Simulation summary

r²SCAN+D3(BJ)-ATM predicts that Zr3SeS2 (space group R32) has an enthalpy of mixing ΔH_mix from the P-6m2 end members ZrS and ZrSe of 20.05 meV per atom.